## CsAgHfSe2S (space group #62)
DD-RSH-CAM with spin-orbit coupling results
calculated band gap: 2.01 eV

## KGe2SiP3 (space group #26)
HSE06 results
calculated band gap: 2.20 eV